compound  space group  system  theory  result
VF2Cl2  P2/c  at 1.5 GPa  HISS  calculated band gap 3.12 eV
MgZn₅S₅Se  Cm  -  LDA  volume 19.8 Å³/atom